Simulation summary

At the r²SCAN level, Ti6WIr5 (Cmmm) shows an a-axis lattice constant of 4.303 Å, a lattice constant b of 12.92 Å and a lattice constant c of 6.454 Å.
At the GGA-PBEsol level, a (001)-oriented surface of CaTl2Br4 (C2/m) (15.8 Å film) shows an E_surf of 0.08 J/m².